DFT results

According to r2SCAN meta-GGA, the (001) surface of rock-salt PbTe in Fm-3m (19.3 Å film) has a conduction band minimum below the vacuum level of 3.46 eV. In the lab, PbTe (cubic, Fm-3m) shows an electron affinity of 4.6 eV (298 K). According to rSCAN, AlGa$_2$As$_3$(100) in Imm2 (6.1 Å thick) has a conduction band minimum below the vacuum level of 4.86 eV. At the DFT-LDA level, a free-standing 2D crystal of 2H-WSSe in P6$_3$mc (layer number N = 1) (remark: doubtful) shows a conduction band minimum below the vacuum level of 3.55 eV. According to vdW-DF, a free-standing 2D crystal of In$_4$Te$_2$SeS in Pm (number of layers: 2) (remark: doubtful) has a conduction band minimum below the vacuum level of 4.12 eV. According to DFT-LDA, the (001) surface of rock-salt LiCl in Fm-3m (10.1 Å film) has a conduction band minimum below the vacuum level of 1.29 eV. According to DFT (PBE), GeHfO$_4$(010) in P2$_1$/m (3.9 Å thick) has a conduction band minimum below the vacuum level of 2.70 eV. According to PBE+D3, CdMg$_4$O$_5$(010) in Immm (4.4 Å thick) has a conduction band minimum below the vacuum level of 2.78 eV. According to r2SCAN+D3(BJ), monoclinic silver(I) carbonate(001) (9.8 Å thick) has a conduction band minimum below the vacuum level of 5.06 eV.